Calculated properties

La2RuAgC (P4/mmm) | HISS | computed VBM–CBM gap 0.0 eV
WZrSe4 (P2/m), lattice fixed to that of ZrTiSe4 | rVV10 | average DOS within approximately ±0.2 eV of the Fermi level 0.699 states/eV per atom